Computed values

According to DFT-r2SCAN, cubic Si₃N₄ (+3% biaxial strain in the (111) plane, other dimensions held) has an E_strained − E_unstrained of 37.98 meV/atom and a mean biaxial stress (tension positive) of 22.97 GPa.